Simulation summary

| Formula | Case | Functional | Bader charge of the In atom [e] | net Bader charge of all ligands [e] | Δz(In), outward positive [Å] | Shortest bond length between the In atom and the surface [Å] | Number of surface bonds retained by the In atom |
|---|---|---|---|---|---|---|---|
| fluorinated bixbyite In2O3(111), F areal density 3.4 × 10¹⁴ cm⁻² | top In atom (originally bonded to 3 O and 3 F) carrying 1 OH (the surface has 1 F fewer), 1.78 nm² cell | r2SCAN+rVV10 | 2.01 | -0.66 | 0.01 | 2.11 | 5 |